## the gas-phase reaction SeH(NEt2) → SeH(NHEt) + C2H4
transition-state theory on ωB97M(2)//PBE0-D3(BJ) results
remark: not checked against measurements
log10 of the high-pressure rate constant in s⁻¹ (200 °C): -17.5
log10 of the high-pressure rate constant in s⁻¹ (300 °C): -12.0
log10 of the high-pressure rate constant in s⁻¹ (400 °C): -8.1

## gas-phase reaction InCl2(NHEt) → InHCl2 + HN=CHMe
transition-state theory on ωB97M(2)//PBE0-D3(BJ) results
remark: not checked against measurements
log10 of the high-pressure rate constant in s⁻¹ (200 °C): -3.9
log10 of the high-pressure rate constant in s⁻¹ (300 °C): -0.9
log10 of the high-pressure rate constant in s⁻¹ (400 °C): 1.2

## gas-phase reaction SiH2(NEt2)2 → SiH2(NHEt)(NEt2) + C2H4
transition-state theory on ωB97M-V//PBE0-D3(BJ) results
remark: not checked against measurements
log10 of the high-pressure rate constant in s⁻¹ (200 °C): -18.9
log10 of the high-pressure rate constant in s⁻¹ (300 °C): -13.3
log10 of the high-pressure rate constant in s⁻¹ (400 °C): -9.3

## gas-phase reaction Ta(NtBu)Et3 → Ta(NtBu)HEt2 + C2H4
transition-state theory on ωB97M-V//PBE0-D3(BJ) results
remark: not checked against measurements; the saddle lies below the separated products
log10 of the high-pressure rate constant in s⁻¹ (200 °C): -0.5
log10 of the high-pressure rate constant in s⁻¹ (300 °C): 1.8
log10 of the high-pressure rate constant in s⁻¹ (400 °C): 3.5

## gas-phase reaction InMe2(OiPr) → InMe2(OH) + propene
transition-state theory on ωB97M-V//PBE0-D3(BJ) results
remark: not checked against measurements
log10 of the high-pressure rate constant in s⁻¹ (200 °C): -14.3
log10 of the high-pressure rate constant in s⁻¹ (300 °C): -9.4
log10 of the high-pressure rate constant in s⁻¹ (400 °C): -5.9

## gas-phase reaction Ti(NHEt)(NMe2)3 → TiH(NMe2)3 + HN=CHMe
transition-state theory on ωB97M(2)//PBE0-D3(BJ) results
remark: not checked against measurements; the saddle lies below the separated products
log10 of the high-pressure rate constant in s⁻¹ (200 °C): -7.4
log10 of the high-pressure rate constant in s⁻¹ (300 °C): -3.9
log10 of the high-pressure rate constant in s⁻¹ (400 °C): -1.3

## gas-phase reaction Ag(NEt2) → Ag(NHEt) + C2H4
transition-state theory on CCSD(T)//PBE0-D3(BJ) results
remark: not checked against measurements
log10 of the high-pressure rate constant in s⁻¹ (200 °C): -9.7
log10 of the high-pressure rate constant in s⁻¹ (300 °C): -5.6
log10 of the high-pressure rate constant in s⁻¹ (400 °C): -2.7

## gas-phase reaction BCl2(NHEt) → BCl2(NH2) + C2H4
transition-state theory on CCSD(T)//PBE0-D3(BJ) results
remark: not checked against measurements
log10 of the high-pressure rate constant in s⁻¹ (200 °C): -25.3
log10 of the high-pressure rate constant in s⁻¹ (300 °C): -18.5
log10 of the high-pressure rate constant in s⁻¹ (400 °C): -13.6

## the gas-phase reaction Pb(OEt)2 → PbH(OEt) + MeCHO
transition-state theory on PBE0-D3(BJ) results
remark: not checked against measurements; the saddle lies below the separated products
log10 of the high-pressure rate constant in s⁻¹ (200 °C): 1.5
log10 of the high-pressure rate constant in s⁻¹ (300 °C): 3.6
log10 of the high-pressure rate constant in s⁻¹ (400 °C): 5.0

## gas-phase reaction GaH2(SMe) → GaH + MeSH
transition-state theory on r²SCAN-D4//PBE0-D3(BJ) results
remark: not checked against measurements
log10 of the high-pressure rate constant in s⁻¹ (200 °C): -9.4
log10 of the high-pressure rate constant in s⁻¹ (300 °C): -5.4
log10 of the high-pressure rate constant in s⁻¹ (400 °C): -2.6

## the gas-phase reaction Bi(OEt)3 → Bi(OH)(OEt)2 + C2H4
transition-state theory on r²SCAN-D4//PBE0-D3(BJ) results
remark: not checked against measurements
log10 of the high-pressure rate constant in s⁻¹ (200 °C): -12.3
log10 of the high-pressure rate constant in s⁻¹ (300 °C): -7.7
log10 of the high-pressure rate constant in s⁻¹ (400 °C): -4.5

## the gas-phase reaction V(OtBu)4 → V(OH)(OtBu)3 + Me2C=CH2
transition-state theory on ωB97M-V results
remark: not checked against measurements
log10 of the high-pressure rate constant in s⁻¹ (200 °C): -10.7
log10 of the high-pressure rate constant in s⁻¹ (300 °C): -6.3
log10 of the high-pressure rate constant in s⁻¹ (400 °C): -3.2

## gas-phase reaction ZnCl(NiPr2) → ZnHCl + iPrN=CMe2
transition-state theory on r²SCAN-D4//PBE0-D3(BJ) results
remark: not checked against measurements
log10 of the high-pressure rate constant in s⁻¹ (200 °C): -4.6
log10 of the high-pressure rate constant in s⁻¹ (300 °C): -1.5
log10 of the high-pressure rate constant in s⁻¹ (400 °C): 0.7

## gas-phase reaction ReO3(OiPr) → ReO3H + Me2CO
transition-state theory on PBE0-D3(BJ) results
remark: not checked against measurements
log10 of the high-pressure rate constant in s⁻¹ (200 °C): -10.3
log10 of the high-pressure rate constant in s⁻¹ (300 °C): -6.3
log10 of the high-pressure rate constant in s⁻¹ (400 °C): -3.4

## the gas-phase reaction SnCl3(NEtMe) → SnHCl3 + MeN=CHMe
transition-state theory on ωB97M-V//PBE0-D3(BJ) results
remark: not checked against measurements
log10 of the high-pressure rate constant in s⁻¹ (200 °C): -11.5
log10 of the high-pressure rate constant in s⁻¹ (300 °C): -7.1
log10 of the high-pressure rate constant in s⁻¹ (400 °C): -4.1

## gas-phase reaction Sc(iBu)3 → ScH(iBu)2 + Me2C=CH2
transition-state theory on ωB97M-V//PBE0-D3(BJ) results
remark: not checked against measurements; the saddle lies below the separated products
log10 of the high-pressure rate constant in s⁻¹ (200 °C): 5.7
log10 of the high-pressure rate constant in s⁻¹ (300 °C): 7.0
log10 of the high-pressure rate constant in s⁻¹ (400 °C): 7.9